DFT results

We ran r2SCAN on a La_Al center in aluminium antimonide (charge state 0, optimized geometry with off-center La, similar to an interstitial-vacancy complex) (remark: rough, as an atom is too loosely held to be harmonic) and found that its longitudinal force constant between La and each of the 3 nearest Sb atoms neighboring it or its starting site is 6.0 eV/Å² and its radial force constant for the 4th shortest La–Sb contact (counting Sb atoms neighbouring La or its unrelaxed site) is 1.4 eV/Å².